Calculated properties

At the PET-OMat-S (machine-learned potential) level, Zr3PtNi2Zn3 [P-62m] shows a Hill shear modulus of 48.78 GPa, a Young's modulus (Voigt–Reuss–Hill average) of 130.5 GPa, a C11 of 198.6 GPa, a C12 of 100.1 GPa, a C13 of 113.6 GPa and a C33 of 158.0 GPa. According to PET-MAD-S 1.6 (machine-learned potential), Na5F4Br [I4/m, tetragonal] has a Hill shear modulus of 20.33 GPa, a Young's modulus (Voigt–Reuss–Hill average) of 51.76 GPa, a C11 of 77.13 GPa, a C12 of 29.76 GPa, a C13 of 15.02 GPa and a C33 of 70.67 GPa. At the PET-OMAD-S (machine-learned potential) level, Cu3K3As2 [R-3m, rhombohedral] shows a Hill shear modulus of 13.59 GPa, a Young's modulus (Voigt–Reuss–Hill average) of 34.84 GPa, a C11 of 44.65 GPa, a C12 of 12.43 GPa, a C13 of 18.55 GPa and a C33 of 53.81 GPa. At the PET-OMat-S (machine-learned potential) level, Pt2Ir2Ca4C3N [Fmmm, orthorhombic] shows a Hill shear modulus of 42.51 GPa, a Young's modulus (Voigt–Reuss–Hill average) of 111.1 GPa, a ν_VRH of 0.307, an aggregate compressional wave velocity VP of 4.440 km s⁻¹, a speed of sound (shear waves, polycrystal) of 2.343 km s⁻¹ and an elastic-constant Debye temperature TD of 299.8 K. According to PBEsol, Cr2Sr3O6 [I4/mmm, tetragonal] has a Hill shear modulus of 69.65 GPa, a Young's modulus (Voigt–Reuss–Hill average) of 175.2 GPa, a C11 of 226.3 GPa, a C12 of 83.45 GPa, a C13 of 64.86 GPa and a C33 of 207.3 GPa. According to r2SCAN, Si [Ia-3, cubic] (4 GPa) has a Hill shear modulus of 79.53 GPa, a Young's modulus (Voigt–Reuss–Hill average) of 192.2 GPa, a C11 of 220.1 GPa, a C12 of 54.61 GPa, a C44 of 77.46 GPa and a ν_VRH of 0.208. In experiments on Si (Fd-3m), the shear modulus is 66.6 GPa (isotropic aggregate from single-crystal elastic data). In experiments on Si (Fd-3m) at ambient pressure, the Young's modulus is 161 GPa (polycrystal, polysilicon) and the Poisson's ratio is 0.28 (298 K). At the PET-OMat-S (machine-learned potential) level, GaZn2AgTe4 [I-42m, tetragonal] shows a Hill shear modulus of 17.95 GPa, a Young's modulus (Voigt–Reuss–Hill average) of 46.96 GPa, a C11 of 57.05 GPa, a C12 of 33.82 GPa, a C13 of 33.17 GPa and a C33 of 53.31 GPa. According to MACE-MPA-0 (machine-learned potential), ZnAgSbO4 [I-4, tetragonal] has a Hill shear modulus of 15.72 GPa, a Young's modulus (Voigt–Reuss–Hill average) of 42.11 GPa, a C11 of 66.17 GPa, a C12 of 40.83 GPa, a C13 of 34.04 GPa and a C33 of 50.12 GPa. According to SevenNet-l3i5 (machine-learned potential), GaRhSr2N [P4/mmm, tetragonal] has a Hill shear modulus of 30.89 GPa, a Young's modulus (Voigt–Reuss–Hill average) of 80.26 GPa, a C11 of 98.89 GPa, a C12 of 20.05 GPa, a C13 of 43.52 GPa and a C33 of 261.8 GPa. According to SevenNet-l3i5 (machine-learned potential), Ga2Zn2LaSr [P-3m1, trigonal] has a Hill shear modulus of 16.78 GPa, a Young's modulus (Voigt–Reuss–Hill average) of 44.62 GPa, a C11 of 85.80 GPa, a C12 of 32.70 GPa, a C13 of 36.30 GPa and a C33 of 40.96 GPa. At the PBEsol level, SrSbH [R3m, rhombohedral] shows a Hill shear modulus of 15.41 GPa, a Young's modulus (Voigt–Reuss–Hill average) of 39.53 GPa, a C11 of 53.86 GPa, a C12 of 18.84 GPa, a C13 of 20.90 GPa and a C33 of 44.35 GPa. According to PET-MAD-S 1.6 (machine-learned potential), Li2In2Se3Te [C2] has a Hill shear modulus of 14.47 GPa, a Young's modulus (Voigt–Reuss–Hill average) of 37.59 GPa, a ν_VRH of 0.299, an aggregate compressional wave velocity VP of 3.338 km s⁻¹, a speed of sound (shear waves, polycrystal) of 1.788 km s⁻¹ and an elastic-constant Debye temperature TD of 196.0 K. At the MACE-MPA-0+D3(BJ) (machine-learned potential) level, Al4SeS3Cl4 [P1, triclinic] shows a Hill shear modulus of 9.82 GPa, a Young's modulus (Voigt–Reuss–Hill average) of 24.77 GPa, a highest Gamma-point phonon wavenumber of the calculated cell of 544.6 cm⁻¹, an energy of mixing ΔE_mix (reference states: AlSCl and AlSeCl, both in space group C2/m) of 0.415 meV per atom and a ν_VRH of 0.261. According to PET-OMat-S (machine-learned potential), WZn3N4 [I-42m, tetragonal] has a Hill shear modulus of 61.97 GPa, a Young's modulus (Voigt–Reuss–Hill average) of 161.6 GPa, a C11 of 194.5 GPa, a C12 of 107.6 GPa, a C13 of 110.9 GPa and a C33 of 189.7 GPa. According to PET-MAD-S 1.6 (machine-learned potential), GaCa4P [P4/mmm, tetragonal] has a Hill shear modulus of 17.93 GPa, a Young's modulus (Voigt–Reuss–Hill average) of 45.98 GPa, a C11 of 52.19 GPa, a C12 of 38.54 GPa, a C13 of 14.60 GPa and a C33 of 76.56 GPa. At the PBEsol level, GaAl3As2PSb [Pm] shows a Hill shear modulus of 37.81 GPa, a Young's modulus (Voigt–Reuss–Hill average) of 95.63 GPa, a highest Gamma-point phonon wavenumber of the calculated cell of 404.2 cm⁻¹, an energy of mixing ΔE_mix (reference states: GaAl3As3Sb and GaAl3P3Sb, both in space group Amm2) of 0.980 meV per atom, a ν_VRH of 0.265 and a Vickers hardness HV from an empirical formula of 5.709 GPa.